First-principles data

## tetragonal Fe1 Ru1 Si4 (P4/mmm, No. 123), 1/1 superlattice
r2SCAN meta-GGA results
reflectance at 589 nm: 42.24 %
refractive index at 589 nm: 3.911
extinction coefficient at 589 nm: 1.721
refractive index at 193 nm: 2.681
extinction coefficient at 193 nm: 2.881

## rhombohedral Al1 Ga2 Sb1 Se4 Te2 (R3m, No. 160), 1/1 superlattice
r²SCAN+D3(BJ) results
remark: doubtful: the gap is so narrow that the bands may be inverted
mean electron mass: 0.13 electron masses